According to HSE06, BaCu2O2 (I41/amd) has a formation energy from the elements of -1.4 eV per atom.

At the SG4 level, Cd6Se3Te2S (P31m) shows a formation energy from the elements of -0.5 eV per atom.